DFT-PBEsol gives the (11-20) surface of VSn2 (P6422) (11.3 Å film) (remark: doubtful) a surface energy of 0.98 J/m².
DFT (r2SCAN) gives MgIn6Sn2(11-20) surface (P-3m1) (7.8-Å-thick slab) a surface energy of 0.35 J/m².
DFT (r2SCAN) gives Zn5SeTe4(100) surface (I-4m2) (6.4-Å-thick slab) a surface energy of 0.35 J/m².
hybrid DFT (HSE06) predicts that VTaC2(100) surface (C2/m) (12.9-Å-thick slab) (remark: doubtful: it includes the strain energy of another functional's geometry) has a surface energy of 1.47 J/m².
r2SCAN+SOC gives Ta5Mo3(010) surface (C2/m) (6.4-Å-thick slab) (remark: doubtful: it includes the strain energy of another functional's geometry) a surface energy of 3.41 J/m².
optPBE-vdW gives the (100) surface of Pt5Sn (C2/m) (16.7 Å film) (remark: doubtful: it includes the strain energy of another functional's geometry) a surface energy of 1.79 J/m².
DFT (r2SCAN) predicts that La5NS4(110) surface (I4/mmm) (8.6-Å-thick slab) has a surface energy of 0.53 J/m².
HSE12s gives the (010) surface of MgCd4Se5 (Cm) (6.4 Å film) (remark: doubtful: it includes the strain energy of another functional's geometry) a surface energy of 0.40 J/m².